DFT results

hybrid DFT (HSE06) gives hexagonal CeNiAs (P-6m2) an electronic density of states near the Fermi level (within about 0.4 eV) of 0.204 states/eV per atom, a spin polarization around the Fermi energy of 26.95 % and a maximum atom-resolved spin moment of 0.977 μB. DFT (r2SCAN) predicts that trigonal Hf9Ta2NbO3 (P-3m1) has an electronic density of states near the Fermi level (within about 0.4 eV) of 0.540 states/eV per atom. DFT (r2SCAN) predicts that cubic PdIn (Pm-3m) has an electronic density of states near the Fermi level (within about 0.4 eV) of 0.322 states/eV per atom. DFT (PBEsol) predicts that Sb_As in rock-salt neptunium monoarsenide (substituted fraction x = 1/16) has an electronic density of states near the Fermi level (within about 0.4 eV) of 3.167 states/eV per atom, a spin polarization around the Fermi energy of 90.54 %, a net spin magnetisation per cell of 60.9 μB and a maximum atom-resolved spin moment of 3.399 μB. BEEF-vdW predicts that tetragonal Ba2PdZn3Ga4 (P-4m2) has an electronic density of states near the Fermi level (within about 0.4 eV) of 0.505 states/eV per atom. r2SCAN+SOC predicts that Pb_Sb in tetragonal Ti2Ni9Sb (P4/mmm) (substituted fraction x = 1/4) has an electronic density of states near the Fermi level (within about 0.4 eV) of 0.456 states/eV per atom. DFT (r2SCAN) predicts that HfTiV2Se8 (C2/m) has an electronic density of states near the Fermi level (within about 0.4 eV) of 0.402 states/eV per atom, a spin polarization around the Fermi energy of 66.15 % and a maximum atom-resolved spin moment of 1.422 μB. hybrid DFT (HSE06) gives Ni7AgAu4In4 (P-43m) an electronic density of states near the Fermi level (within about 0.4 eV) of 0.377 states/eV per atom. vdW-DF2 predicts that hexagonal tantalum diboride has an electronic density of states near the Fermi level (within about 0.4 eV) of 0.375 states/eV per atom. hybrid DFT (HSE06) gives cubic ordered Zr0.5Ti0.5Zn2 (F-43m) an electronic density of states near the Fermi level (within about 0.4 eV) of 0.306 states/eV per atom, a spin polarization around the Fermi energy of 2.46 % and a maximum atom-resolved spin moment of 1.604 μB. hybrid DFT (HSE06) gives Cr_W in hexagonal WRh3 (P63/mmc) (substituted fraction x = 1/6) an electronic density of states near the Fermi level (within about 0.4 eV) of 0.521 states/eV per atom, a spin polarization around the Fermi energy of 6.74 %, a net spin magnetisation per cell of 2.548 μB and a maximum atom-resolved spin moment of 3.263 μB. DFT (r2SCAN) gives Cd8MgSnS2Te4Se4 (P2/m) an electronic density of states near the Fermi level (within about 0.4 eV) of 0.097 states/eV per atom. hybrid DFT (HSE06) gives Zn_i^{0} in hexagonal Sc3Co2Zn3 (P-62m) (24-atom supercell) an electronic density of states near the Fermi level (within about 0.4 eV) of 0.548 states/eV per atom. hybrid DFT (HSE06) gives Ga_Zn (site 2 of 4) in rhombohedral Mg3AuZn8 (R3m) (dopant: Ga, 12.5%) an electronic density of states near the Fermi level (within about 0.4 eV) of 0.211 states/eV per atom. BLYP gives orthorhombic HfTiNi2Si2 (Amm2) an electronic density of states near the Fermi level (within about 0.4 eV) of 0.667 states/eV per atom. DFT (PBEsol) gives C_N (next to 4 In) in rhombohedral In4AlN3P2 (R3m) (dopant: C, 16.7%) an electronic density of states near the Fermi level (within about 0.4 eV) of 0.145 states/eV per atom. DFT-LDA predicts that orthorhombic In4Al2B2Sb7As (Imm2) has an electronic density of states near the Fermi level (within about 0.4 eV) of 0.141 states/eV per atom. DFT (r2SCAN) predicts that Ge_Co in hcp cobalt metal (P63/mmc) (dopant: Ge, 4.17%) has an electronic density of states near the Fermi level (within about 0.4 eV) of 0.811 states/eV per atom, a spin polarization around the Fermi energy of -63.80 %, a net spin magnetisation per cell of 38.82 μB and a maximum atom-resolved spin moment of 1.786 μB. DFT (PBEsol) predicts that Zr3Ni2PdAl3 (P-62m) has an electronic density of states near the Fermi level (within about 0.4 eV) of 0.568 states/eV per atom. hybrid DFT (HSE06) gives Si_Ge in tetragonal HfTaGe (I4/mmm) (substituted fraction x = 1/10) an electronic density of states near the Fermi level (within about 0.4 eV) of 0.339 states/eV per atom. HSE12s gives cubic Mo6CoAg (Pm-3) an electronic density of states near the Fermi level (within about 0.4 eV) of 0.535 states/eV per atom, a spin polarization around the Fermi energy of 4.40 % and a maximum atom-resolved spin moment of 2.619 μB. DFT (r2SCAN) gives Pb_Ge in hexagonal Mo4AlGeC2 (P-6m2) (substituted fraction x = 1/4) an electronic density of states near the Fermi level (within about 0.4 eV) of 0.561 states/eV per atom. DFT (PBEsol) gives Fe_Pt^{0} (next to 6 Fe and 6 Ni) in orthorhombic Fe4Pt3Ni5 (Amm2) (24-atom supercell) (remark: doubtful: it relaxed to a cell whose proportions differ from the given one's by over 8%) an electronic density of states near the Fermi level (within about 0.4 eV) of 1.022 states/eV per atom, a spin polarization around the Fermi energy of -44.73 %, a net spin magnetisation per cell of 33.26 μB and a maximum atom-resolved spin moment of 2.901 μB. DFT (PBEsol) gives a neutral Sn vacancy in Zr3Nb2Sn3 (P63/mcm) (32-atom cell) an electronic density of states near the Fermi level (within about 0.4 eV) of 0.736 states/eV per atom.